DFT results

We ran HSE06 on an orthorhombic ZrWGe(0 0 1) slab (space group Pnma, No. 62) (12.4 Å film) and found that its D(E) averaged from about 0.2 eV below to about 0.2 eV above EF is 0.447 states/eV per atom.
We ran r2SCAN+SOC on the (10-11) surface of Cu2HfP2 (space group P-3m1) (8.6 Å film) and found that its D(E) averaged from about 0.2 eV below to about 0.2 eV above EF is 0.403 states/eV per atom.
We ran LDA on a hexagonal Ag3In(0001) slab (space group P63/mmc, No. 194) (9.5 Å film) and found that its D(E) averaged from about 0.2 eV below to about 0.2 eV above EF is 0.382 states/eV per atom.
When MgAuIn (space group F-43m) is calculated with HSE06, the D(E) averaged from about 0.2 eV below to about 0.2 eV above EF is 0.346 states/eV per atom and the average Fermi velocity is 12.31 10⁵ m/s.